DFT results

With CCSD(T) with measured sublimation enthalpies, we obtain for the reaction Ir(CH2CHCH2)3(g) + 9 O2(g) → Ir(s) + 9 CO2(g) + 15/2 H2(g) a ΔH_r at 298 K of -39.22 eV.